Calculated properties

r2SCAN run on ZrSi2 in No. 63, diffusion of interstitial F (remark: not checked against measurements) finished: Em (3D diffusion, without ZPE) = 1.48 eV, zero-point-corrected energy barrier to three-dimensional migration = 1.47 eV
PBEsol on rescaled r²SCAN geometries run on Ni2Si in No. 62, diffusion of interstitial He (remark: not checked against measurements; an unconverged hop may be higher) finished: Em (3D diffusion, without ZPE) = 0.58 eV, energy barrier to diffusion in 3D with zero-point vibrational energy from r2SCAN = 0.53 eV
RPBE on rescaled r²SCAN geometries run on AuAl2 in No. 225, diffusion of interstitial S, at rest S takes a site of Au and pushes that atom out (remark: not checked against measurements; the lowest interstitial has a host atom off its site, which may take a high barrier to reach; in the undisturbed crystal it would dissolve less, bind to vacancies more strongly and perhaps move faster) finished: Em (3D diffusion, without ZPE) = 0.55 eV, energy barrier to diffusion in 3D with zero-point vibrational energy from r2SCAN = 0.56 eV
r2SCAN run on Os in No. 194, diffusion of interstitial C (remark: this method missed its lab check on diffusivities) finished: Em (3D diffusion, without ZPE) = 1.64 eV, zero-point-corrected energy barrier to three-dimensional migration = 1.63 eV
r²SCAN+rVV10 on rescaled r²SCAN geometries run on CoSi2 in No. 225, diffusion of interstitial F (remark: not checked against measurements; reaching this path from the most stable site may cost more) finished: Em (3D diffusion, without ZPE) = 1.63 eV, energy barrier to diffusion in 3D with zero-point vibrational energy from r2SCAN = 1.64 eV
r2SCAN run on Mo3Si in No. 223, diffusion of interstitial Br (remark: not checked against measurements; the small cell strains the interstitial, raising its energy; the small cell strains the saddle, raising its energy) finished: Em (3D diffusion, without ZPE) = 0.14 eV, zero-point-corrected energy barrier to three-dimensional migration = 0.13 eV
RPBE on rescaled r²SCAN geometries run on W in Pm-3n, I migration by the interstitial mechanism (remark: not checked against measurements; the small cell strains the interstitial, raising its energy; the small cell strains the saddle, raising its energy) finished: Em (3D diffusion, without ZPE) = 0.73 eV, energy barrier to diffusion in 3D with zero-point vibrational energy from r2SCAN = 0.73 eV
RPBE on rescaled r²SCAN geometries run on Ti2N in No. 136, diffusion of interstitial P, at rest P takes a site of N and pushes that atom out (remark: not checked against measurements; the lowest interstitial has a host atom off its site, which may take a high barrier to reach; in the undisturbed crystal it would dissolve less, bind to vacancies more strongly and perhaps move faster; a lower path may have been missed; reaching this path from the most stable site may cost more) finished: Em (3D diffusion, without ZPE) = 2.58 eV, energy barrier to diffusion in 3D with zero-point vibrational energy from r2SCAN = 2.57 eV
RPBE on rescaled r²SCAN geometries run on Hf in No. 194, diffusion of interstitial B (remark: the same calculation in r2SCAN missed its lab check on diffusivities) finished: Em (3D diffusion, without ZPE) = 2.13 eV, energy barrier to diffusion in 3D with zero-point vibrational energy from r2SCAN = 2.09 eV
r2SCAN run on NbC in No. 225, diffusion of interstitial O, at rest O takes a site of C and pushes that atom out (remark: not checked against measurements; reaching this path from the most stable site may cost more) finished: Em (3D diffusion, without ZPE) = 1.39 eV, zero-point-corrected energy barrier to three-dimensional migration = 1.40 eV
r²SCAN+rVV10 on rescaled r²SCAN geometries run on V in No. 229, diffusion of interstitial F (remark: not checked against measurements; run without spin, though r2SCAN would give the crystal moments) finished: Em (3D diffusion, without ZPE) = 0.71 eV, energy barrier to diffusion in 3D with zero-point vibrational energy from r2SCAN = 0.71 eV
PBEsol on rescaled r²SCAN geometries run on Ti5Si3 in P63/mcm, B migration by the interstitial mechanism (remark: not checked against measurements) finished: Em (3D diffusion, without ZPE) = 3.30 eV, energy barrier to diffusion in 3D with zero-point vibrational energy from r2SCAN = 3.27 eV